Computed values

[r²SCAN with HSE06 band edges] cubic disilver oxide (space group Pn-3m, No. 224), O self-interstitial: ZPL energy for electron capture by the +1 charge state = 0.78 eV, Franck–Condon relaxation energy on electron trapping by the +1 charge state = 0.38 eV, average vibrational quantum for electron capture by a centre of charge +1 = 26 meV, classical activation energy for non-radiative electron capture by a centre of charge +1 = 0.11 eV, emission peak energy for radiative electron capture in charge state +1 = 0.41 eV, FWHM at 300 K of the luminescence from electron capture by a centre of charge +1 = 0.34 eV
[DFT-r2SCAN] BaLa2ZnS5 (space group I4/mcm, No. 140), neutral La vacancy, in the lanthanum-rich limit: formation energy without structural relaxation = 10.03 eV, change in net magnetic moment = 1 μ_B
[DD-RSH-CAM] HfSiO4 (space group I41/amd), Ta on Si's site: luminescence band width at 300 K for capture of a hole by the defect with charge 0 = 0.80 eV
[DFT-r2SCAN] V8C7 (space group P4332, No. 212), dilute Cu solute (remark: it replaces V; with a chemical potential of -1.21 eV for the replaced atom): solution energy E_sol (elemental solute reference) = 2.67 eV
[DFT-HSE06] In6WO12(0001) surface (space group R-3, No. 148), terminated by 3 O over 3 O and 3 In, from the bulk band edges: EA = 4.36 eV
[DFT-HSE06] diamond cubic elemental silicon (space group Fd-3m, No. 227), Zn at a substitutional site adjacent to C at an interstitial site (remark: Zn_Si–C_i(+1) can rearrange into a lower defect; Zn_Si–C_i(+1) has rearranged away from the named sites; the host may rearrange around Zn_Si–C_i(+1); Zn_Si–C_i(0) can rearrange into a lower defect; Zn_Si–C_i(0) has rearranged away from the named sites; the host may rearrange around Zn_Si–C_i(0); Zn_Si–C_i can rearrange into a lower defect): E(+1/0) - E_VBM = 0.35 eV, E_CBM - E(+1/0) = 0.80 eV
[DFT-r2SCAN] Cu2HgGeSe3S(11-1) surface (space group Cm, No. 8), terminated by Hg over Se: work function φ = 5.48 eV
[r²SCAN+rVV10] Sc4SbTe3(101) surface (space group I4/mmm, No. 139), terminated by ScTe over ScSb: work function φ = 3.32 eV